Simulation summary

When ScAlO3 (R3c) is calculated with DFT (LDA), the computed smallest direct gap is 4.758 eV.